Compound  Space group  Case  Functional  Remark  Result
NaCoZr2F11  C2/m  -  HSE06  -  magnetic moment per atom 0.20 μ_B/atom
InAlO3  R3m  (10-10) plane strained biaxially by -2.25%, remaining dimensions unchanged  MACE-MPA-0 (machine-learned potential)  without LO-TO splitting  top zone-centre optical mode 670 cm⁻¹
Mo6Fe4Ni2C  Fd-3m  -  PBE  -  maximum spin magnetic moment on a single atom 1.560 μB
AlB3As4  P-43m  -3% (001) biaxial strain  HSE06  -  computed minimum vertical band gap 1.310 eV
Si3CGe2  Cm  +1% (010) biaxial strain  r2SCAN  -  electronic density of states near the Fermi level (within about 0.4 eV) 0.118 states/eV per atom
PdNiSi2  Pmc21  -  PBE  -  unit-cell parameter a 3.391 Å; unit cell dimension b 5.939 Å; c-axis length 5.412 Å; crystal density 6.742 g/cm^3; mean nearest-neighbour (NN) spacing 2.350 Å
MoCo2Si6  P-3m1  at 5 GPa  LDA  -  computed band-gap energy 0.00 eV
Bi2RuFeO6  R3  -  r2SCAN  -  magnetic moment per atom 0.60 μ_B/atom
CoRhAl  P3m1  -  PW91  doubtful: it includes the strain energy of another functional's geometry  formation energy from the elements -0.25 eV atom⁻¹
Be4CuAl  F-43m  -3% (110) biaxial strain  vdW-DF2  -  electronic density of states near the Fermi level (within about 0.2 eV) 0.134 states/eV per atom
BaPO3  P21/c  +3% uniaxial strain along [100], other dimensions held  HSE06@PBE  -  computed band-gap energy 6.47 eV
Cs2SnGeBr6  P4/m  -  MACE-MPA-0 (machine-learned potential)  -  atomic volume 38.2 Å^3/atom